compound & system & functional & remark & result \\
\hline
surface reaction CH2NH2* → CHNH2* + H* on the Si-terminated PtSi(011) surface (axes b < a < c) & - & harmonic transition-state theory on RPBE//rev-vdW-DF2 & - & log10 of the forward rate constant in s⁻¹ (200 °C) 2.8; log10 of the forward rate constant in s⁻¹ (300 °C) 4.7; log10 of the forward rate constant in s⁻¹ (400 °C) 6.1; log10 of the backward rate constant in s⁻¹ (300 °C, per site at unit coverages) 3.9 \\
the reaction (EtCp)* → cyclo[C(CHCH3)CHCHCHCH]* + H* on Al-terminated RuAl(100) & - & harmonic transition-state theory on optB88-vdW//rev-vdW-DF2 & the same calculation in rev-vdW-DF2 missed its lab check on barriers & log10 of the forward rate constant in s⁻¹ (200 °C) 2.5; log10 of the forward rate constant in s⁻¹ (300 °C) 4.2; log10 of the forward rate constant in s⁻¹ (400 °C) 5.4; log10 of the backward rate constant in s⁻¹ (300 °C, per site at unit coverages) 0.8 \\
the reaction Si2H6* → 2 SiH3* on Si-terminated CoSi2(111) precovered with 16.1 Si per nm² & 1.12 nm² cell & harmonic transition-state theory on RPBE//rev-vdW-DF2 & the reactant is unbound in this method, so this means little & log10 of the forward rate constant in s⁻¹ (200 °C) -1.1; log10 of the forward rate constant in s⁻¹ (300 °C) 1.2; log10 of the forward rate constant in s⁻¹ (400 °C) 2.8 \\
elementary step RuH2(PF3)4* + H* → RuH(PF3)4* + H2* on Ru(0001) & - & harmonic transition-state theory on optB88-vdW//rev-vdW-DF2 & the same calculation in rev-vdW-DF2 missed its lab check on barriers; an adsorbed state has a lower form, perhaps behind a barrier; only an estimate, as no saddle converged & log10 of the forward rate constant in s⁻¹ (200 °C, per site at unit coverages) 13.0; log10 of the forward rate constant in s⁻¹ (300 °C, per site at unit coverages) 13.1; log10 of the forward rate constant in s⁻¹ (400 °C, per site at unit coverages) 13.1 \\
reaction MoCp(CO)2(NO)* → Mo(CO)2(NO)* + (Cp)* on Mo(321) & - & harmonic transition-state theory on RPBE//rev-vdW-DF2 & it probably has a faster way to split; only an estimate, as no saddle converged; further bonds break past the saddle & log10 of the forward rate constant in s⁻¹ (200 °C) 1.3; log10 of the forward rate constant in s⁻¹ (300 °C) 3.6; log10 of the forward rate constant in s⁻¹ (400 °C) 5.3; log10 of the backward rate constant in s⁻¹ (300 °C, per site at unit coverages) -4.9; log10 of the reaction probability per collision from the gas (300 °C) 0.0 \\
BH(ads) → B(ads) + H(ads) on Rh(111) at 13.9 nm⁻² F precoverage & 1.01 nm² cell & harmonic transition-state theory on rev-vdW-DF2 & this method missed its lab check on clean surfaces' barriers; an adsorbed state may be short-lived; only an estimate, as no saddle converged & log10 of the forward rate constant in s⁻¹ (200 °C) -7.4; log10 of the forward rate constant in s⁻¹ (300 °C) -3.9; log10 of the forward rate constant in s⁻¹ (400 °C) -1.4 \\
AlBr2* → AlBr* + Br* on the Al-terminated Al3Ta(110) surface & - & harmonic transition-state theory on RPBE//rev-vdW-DF2 & - & log10 of the forward rate constant in s⁻¹ (200 °C) 7.0; log10 of the forward rate constant in s⁻¹ (300 °C) 7.9; log10 of the forward rate constant in s⁻¹ (400 °C) 8.6 \\
decomposition of chemisorbed or physisorbed CNH to surface-bound CN and H on Al/Co-terminated CoAl(110) & - & harmonic transition-state theory on rev-vdW-DF2 & this method missed its lab check on barriers & log10 of the forward rate constant in s⁻¹ (200 °C) 8.1; log10 of the forward rate constant in s⁻¹ (300 °C) 9.0; log10 of the forward rate constant in s⁻¹ (400 °C) 9.6; log10 of the backward rate constant in s⁻¹ (300 °C, per site at unit coverages) 4.1 \\
decomposition of adsorbed SiClF to adsorbed SiF and adsorbed Cl on the silicon-terminated (10-11) face of hexagonal MoSi2 & - & harmonic transition-state theory on optB88-vdW//rev-vdW-DF2 & the same calculation in rev-vdW-DF2 missed its lab check on barriers; the surface itself rearranges & log10 of the forward rate constant in s⁻¹ (200 °C) 7.4; log10 of the forward rate constant in s⁻¹ (300 °C) 8.3; log10 of the forward rate constant in s⁻¹ (400 °C) 8.9; log10 of the backward rate constant in s⁻¹ (300 °C, per site at unit coverages) 6.5 \\
the reaction Sc(acac)3* → Sc(acac)2* + acac* on Sc/Si-terminated ScSi(010) (axes c < a < b) & acac: acetylacetonate & harmonic transition-state theory on optB88-vdW//rev-vdW-DF2 & the same calculation in rev-vdW-DF2 missed its lab check on barriers; the program warned about an electronic state & log10 of the forward rate constant in s⁻¹ (200 °C) 4.6; log10 of the forward rate constant in s⁻¹ (300 °C) 6.2; log10 of the forward rate constant in s⁻¹ (400 °C) 7.4; log10 of the backward rate constant in s⁻¹ (300 °C, per site at unit coverages) -0.1; log10 of the reaction probability per collision from the gas (300 °C) 0.0 \\
decomposition of chemisorbed or physisorbed CH2NCH2CH2N to surface-bound CHNCH2CH2N and H on Al/Ni-terminated NiAl(110) & - & harmonic transition-state theory on optB88-vdW//rev-vdW-DF2 & the same calculation in rev-vdW-DF2 missed its lab check on barriers & log10 of the forward rate constant in s⁻¹ (200 °C) 5.6; log10 of the forward rate constant in s⁻¹ (300 °C) 7.0; log10 of the forward rate constant in s⁻¹ (400 °C) 8.0; log10 of the backward rate constant in s⁻¹ (300 °C, per site at unit coverages) 6.2 \\
the reaction CH* → C* + H* on Mo/N-terminated β-Mo2N(001) & - & harmonic transition-state theory on RPBE//rev-vdW-DF2 & - & log10 of the forward rate constant in s⁻¹ (200 °C) 7.4; log10 of the forward rate constant in s⁻¹ (300 °C) 8.4; log10 of the forward rate constant in s⁻¹ (400 °C) 9.1; log10 of the backward rate constant in s⁻¹ (300 °C, per site at unit coverages) 6.6 \\
decomposition of surface-bound SiO to O* and Si* on Si-terminated NiSi2 (111) & - & harmonic transition-state theory on r²SCAN+rVV10//rev-vdW-DF2 & the same calculation in rev-vdW-DF2 missed its lab check on barriers & log10 of the forward rate constant in s⁻¹ (200 °C) -6.7; log10 of the forward rate constant in s⁻¹ (300 °C) -3.2; log10 of the forward rate constant in s⁻¹ (400 °C) -0.7; log10 of the backward rate constant in s⁻¹ (300 °C, per site at unit coverages) 6.9; log10 of the reaction probability per collision from the gas (300 °C) 0.0 \\
Al(Me-amd)(C2H5)(a) → Al(C2H5)(a) + Me-amd(a) over Al3Sc(111) with Al/Sc termination & Me-amd: N,N'-dimethylacetamidinate & harmonic transition-state theory on rev-vdW-DF2 & this method missed its lab check on barriers; DFT didn't follow the whole path & log10 of the forward rate constant in s⁻¹ (200 °C) 8.5; log10 of the forward rate constant in s⁻¹ (300 °C) 9.1; log10 of the forward rate constant in s⁻¹ (400 °C) 9.6; log10 of the backward rate constant in s⁻¹ (300 °C, per site at unit coverages) 10.0 \\
H-transfer step from adsorbed CH3NH to the Ni(111) surface, CH3NH* → CH3N* + H* & - & harmonic transition-state theory on RPBE//rev-vdW-DF2 & - & log10 of the forward rate constant in s⁻¹ (200 °C) 7.8; log10 of the forward rate constant in s⁻¹ (300 °C) 8.9; log10 of the forward rate constant in s⁻¹ (400 °C) 9.6; log10 of the backward rate constant in s⁻¹ (300 °C, per site at unit coverages) 4.0 \\
the reaction COOH* → CO* + OH* on N/Ti-terminated TiN(100) & - & harmonic transition-state theory on rev-vdW-DF2 & this method missed its lab check on barriers; the saddle is mainly another motion than the bond's breaking & log10 of the forward rate constant in s⁻¹ (200 °C) 8.6; log10 of the forward rate constant in s⁻¹ (300 °C) 9.3; log10 of the forward rate constant in s⁻¹ (400 °C) 9.8; log10 of the backward rate constant in s⁻¹ (300 °C, per site at unit coverages) 3.7 \\